{"compound": "fluorite-type CoSi2", "space_group": "Fm-3m, no. 225", "system": "Ga incorporated on the Si sublattice (Ga_Si)", "method": "GGA-PBEsol", "remark": "not checked against measurements", "trace of the relaxation volume tensor [Å³]": 3.2, "formation energy sensitivity to equibiaxial tensile strain in the (001) plane, ∂E_form/∂ε [meV/%]": -30, "strain coefficient of the formation energy for uniaxial stress along [100], tension positive [meV/%]": -9}
{"compound": "a-SiO2 with an OH site density of 4.1 sites/nm²", "system": "reaction Ru(chd)(CO)3 → Ru(chd)(CO)2* + CO (Ru(chd)(CO)3 = tricarbonyl(1,3-cyclohexadiene)ruthenium) at a full inhibitor layer of (dimethylamino)trimethylsilane (bound by SiMe3(NMe2) + H* → SiC3H9* + C2H7N; 2.8 per nm²), less one molecule per cell,, A = 1.45 nm², P = 10 Pa", "method": "transition-state theory on r²SCAN+rVV10", "remark": "not checked against measurements; a product has no bond to the surface, and might desorb; one patch of a glass that a learned potential made; the slab has a lower form; with estimated vibrations", "log k_b (base 10, backward reaction, s⁻¹) at 250 °C": 11.2, "E_A (Arrhenius) for volatile product desorption at 250 °C [eV]": 0.19, "log₁₀ of the Arrhenius prefactor for desorption of the gaseous reaction product, in s⁻¹, at 250 °C": 13.5, "log10(k_des/s⁻¹) of the gaseous product at 250 °C": 11.6}
{"compound": "perovskite SrTiO3 with 1 Ga for Ti and 1 F for O in 8 formula units", "system": "lowest arrangement found, stress-free, space group Pm, pseudocubic axes a ≤ b ≤ c", "method": "LDA", "remark": "not checked against measurements", "a [Å]": 3.833, "cell parameter along the b axis [Å]": 3.865, "unit cell parameter c [Å]": 3.867, "cell volume divided by the number of formula units [Å³]": 57.29, "average M–X–M angle between connected octahedra [°]": 170.1}
{"compound": "P in place of one Ni atom 5.0 Å below the Ni/Si-terminated NiSi(010) surface", "system": "axes b < a < c", "method": "r²SCAN+rVV10 on rescaled rev-vdW-DF2 geometries", "remark": "the same calculation in rev-vdW-DF2 missed its lab check on pure metals", "incorporation energy of P in place of Ni (P supplied by gaseous PH3 minus 3/2 H2, removed atom added to the ferromagnetic Ni crystal) [eV]": 3.02}
{"compound": "aqueous hydrolysis of the Si–O bond in the Sn silicate model cluster Si(OH)3-OSn(OH)3 with the assistance of H3PO4", "system": "3 additional explicit waters, etchant concentration 1 mol/L, associative mechanism, alternative to the lowest-energy path located", "method": "PBE0-D3(BJ)/SMD//B3LYP-D4", "remark": "this method missed its lab check; the metal has fewer neighbors than in many solids, so may react far more easily than its film; the metal may hold too few waters; forms with a further bridge, which can be much lower, were left out", "effective activation Gibbs energy at 25 °C (maximum rise above the lowest preceding minimum, reactants included) [kJ mol⁻¹]": 56.5}
{"compound": "H on O's site in a stack of amorphous HfO2 and amorphous SiO2 between TiN(001) electrodes with 1.7 more O per nm²", "system": "at interface 1 (electrode/amorphous HfO2), 2.1 Å from the electrode's outer plane, bonded to 2 Hf and 1 Ti, 8.6×10¹³ per cm²", "method": "HSE", "remark": "one site in one model; not checked against measurements", "E^f at E_F of the metal electrode, vs. H2 and O2 molecules [eV]": 5.03}
{"compound": "amorphous phase of In-Ga-Zn-O with 2:2:1 cation stoichiometry", "system": "sample 7, generated by quenching, no defect introduced", "method": "r²SCAN ΔSCF", "remark": "such values missed their lab check; a learned potential made the glass", "Δ(ΔBE) vs. crystalline In2O3 (mean O 1s BE minus mean In 3d BE) [eV]": 0.05, "avg. O 1s − Ga 2p BE separation shift (sample minus β-Ga2O3 crystal) [eV]": -0.33, "Δ(ΔBE) vs. crystalline ZnO (mean O 1s BE minus mean Zn 2p BE) [eV]": -0.30}
{"compound": "amorphous In-Ga-Zn oxide (In:Ga:Zn = 1:1:2)", "system": "O atom (bonded to 2 Ga and 2 Zn; 2.61 Å from the defect) at interstitial H (charge -1; as H on metal; nearest metals Zn at 1.6 Å, Zn at 1.9 Å, Zn at 2.6 Å, Ga at 2.8 Å and Zn at 3.2 Å)", "method": "r²SCAN", "remark": "such values missed their lab check; a learned potential made the glass; usually not the lowest form at this charge", "C_Q(¹⁷O) [MHz]": 2.81, "electric field gradient asymmetry parameter": 0.50}
{"compound": "Ru", "space_group": "P63/mmc", "system": "step along [-12-10] (that of faces tilted towards (0001)) on the (10-11) surface, unreconstructed, terrace ending in a close pair of planes, one layer high, from the vicinal (30-34) surface with terraces 15.6 Å wide, second lowest-energy edge termination in PBEsol, whose least coordinated atom is Ru with 7 neighbours", "method": "LDA on rescaled PBEsol geometries", "remark": "such dipoles came out smaller than the few measured ones", "step-induced dipole moment μ per edge repeat (μ > 0 lowers the work function) [D]": 0.184}
{"compound": "sinoite (N2OSi2)", "system": "Cu incorporated on the Si sublattice (Cu_Si), most stable configuration of each charge state", "method": "r²SCAN", "remark": "the supercell may bias an open shell's anisotropy; not checked against measurements", "rate of change of the formation energy with equibiaxial tensile strain in (001), charge -1, Fermi level at the top of the valence band [meV/%]": -131, "dE^f/dε under [100] uniaxial tension, charge state -1, E_F = E_V [meV/%]": -84}
{"compound": "gas-phase ion-pair formation e⁻ + MoCpH(CO)2 → MoCp(CO)2⁺ + H⁻ + e⁻", "method": "B2GP-PLYP-D3(BJ)//ωB97X-D3(BJ)", "remark": "not checked against measurements; a ground state's spin is unsure", "minimum energy thermochemically required for the reaction at 0 K [eV]": 9.19}
{"compound": "the reaction CH2OH* → HCHO* + H* on N/Ti-terminated TiN(100)", "method": "harmonic transition-state theory on rev-vdW-DF2", "remark": "this method missed its lab check on barriers", "base-10 logarithm of the forward reaction rate constant in s⁻¹ at 200 °C": 6.8, "base-10 logarithm of the forward reaction rate constant in s⁻¹ at 300 °C": 7.7, "base-10 logarithm of the forward reaction rate constant in s⁻¹ at 400 °C": 8.4, "common logarithm of the rate constant of the back reaction in s⁻¹ per site, at 300 °C and unit coverages": 7.5}
{"compound": "Cu", "space_group": "Fm-3m, no. 225", "system": "substitutional Mo-F pair (both on Cu sites), 108-site supercell, 4.14 Å apart, on lattice sites 3.57 Å apart, sharing no host neighbours", "method": "PBEsol on rescaled r²SCAN geometries", "remark": "the same calculation in r2SCAN missed its lab check on indium's pairs in Cu and Ag", "binding energy E_b (positive values indicate an attractive interaction) [eV]": -0.039}
{"compound": "wurtzite-type GaN with zinc substituted on 8.33% and tantalum on 4.17% of the cation sites", "system": "zero pressure, single Ga42Zn4Ta2N48 SQS realization, lowest switching path found with all atoms free to move independently, 48 f.u.", "method": "HSE06 on r²SCAN+rVV10 geometries", "remark": "not checked against measurements", "switching barrier E_b [meV per formula unit]": 104.6}
{"compound": "gas-phase dissociation InMeI⁺ → InI⁺ + CH3", "method": "ωB97M-V//ωB97X-D3(BJ)", "remark": "not checked against measurements", "ΔE of dissociation at 0 K [eV]": 2.79}
{"compound": "bulk Ga2O3 crystal", "space_group": "C2/m", "system": "etch reaction 1/2 Ga2O3(s) + 3 H(Me2amd)(g) → Ga(Me2amd)3(g) + 1.5 H2O(g) (Me2amd = N,N'-dimethylacetamidinate)", "method": "rev-vdW-DF2//r²SCAN+rVV10", "remark": "only r2SCAN+rVV10 has a lab check's verdict", "overall reaction energy per atom removed [eV]": 1.02}
{"compound": "O vacancy near the interface of SiO2 on 4H-SiC, polar (0001)/(000-1) faces", "system": "3.5 Å into the amorphous SiO2 from interface 1, the Si face, (0001), of 4H-SiC against SiO2, total charge 0, reaction: Si-Si + H2 → Si-H + H-Si", "method": "r²SCAN + transition-state theory with a kT/h prefactor", "remark": "one path at one site in one model; not checked against measurements", "lg(k_f/s⁻¹), ZPE-corrected, at 125 °C": -8.9, "lg(k_f/s⁻¹), ZPE-corrected, at 400 °C": 0.2, "log10 k_r (s⁻¹, ZPE-corrected, T = 125 °C)": -23.5, "log10 k_r (s⁻¹, ZPE-corrected, T = 400 °C)": -8.4}
{"compound": "CsCl-type RuSi", "system": "r2SCAN-relaxed structure", "method": "GGA-PBEsol", "ρ₀λ product (constant mean free path approximation) [×10⁻¹⁶ Ω m²]": 16.6}
{"compound": "wurtzite AlN with Mg on 16.7% of the cation sites and Zr on 16.7% of the cation sites", "system": "(0001) film at +3% biaxial strain, one quasi-random Al32Mg8Zr8N48 cell, single domain", "method": "r²SCAN", "remark": "not checked against measurements", "elastic modulus C11 [GPa]": 275, "elastic modulus C12 [GPa]": 114, "elastic modulus C13 [GPa]": 116, "elastic modulus C33 [GPa]": 162, "elastic modulus C44 [GPa]": 115}
{"compound": "GaInO4Zn", "space_group": "P2/m, no. 10", "system": "Mn incorporated on the Ga sublattice (Mn_Ga), Ga and Zn ordered in rows, charge 0, spin 2, about Cs symmetry, nucleus: O with 2 Zn at 1.96 Å, 1 Mn at 1.97 Å and 1 Ga at 2.08 Å, 1.97 Å from the atom with the most spin", "method": "PBEsol on HSE06 geometries", "isotropic ¹⁷O HFCC [MHz]": -8.69, "axial component of the ¹⁷O hyperfine tensor, (A∥ − A_iso)/2 [MHz]": 1.13, "¹⁷O C_Q [MHz]": 1.29, "∫(ρ↑ − ρ↓) dV over the atom's Voronoi cell [electrons]": 0.093}
{"compound": "TS2 (Ge–Si bond cleavage, SiGe model cluster Ge(SiH3)F2-SiH3, aqueous F⁻ etchant)", "system": "3 further explicit waters, etchant at 1 mol/L, associative path; at this point: Ge-O forms", "method": "B3LYP-D4/C-PCM", "Ge–Si distance to the leaving group [Å]": 2.424, "imaginary-mode frequency ν_i (magnitude) [1/cm]": 49, "d(Ge–O) of the forming bond [Å]": 2.711, "angle θ between the incipient bond and the bond to the leaving group (LG) [°]": 79}
{"compound": "reaction Ta((CH3)3CN)(N(CH3)2)3(g) + 2 SiH3N(CH3)2(g) → TaSi2(s) + CH3C(CH2)CH3(g) + 4 CH3NCH2(g) + 2 HCN(g) + 15/2 H2(g)", "method": "CCSD(T) with measured sublimation enthalpies and rev-vdW-DF2's formation energy of the solid", "heat of reaction at 298 K (ΔH) [eV]": 7.69}
{"compound": "C", "space_group": "Fd-3m, no. 227", "system": "constant hydrostatic P = 4 GPa, tension ∥ [111], other σ_ij relaxed, σ and ε referenced to the state under P alone", "method": "GGA-PBEsol", "true stress at 13.4% tensile strain [GPa]": 93.0, "true stress at 15% tensile strain [GPa]": 91.2}
{"compound": "CH3C(CH)O* dissociation to CH3C(C)O* + H* on Si-terminated RhSi(011), a MnP-type structure indexed with b < a < c", "method": "rev-vdW-DF2", "remark": "not checked against measurements", "reaction energy with each species adsorbed separately [eV]": 0.83}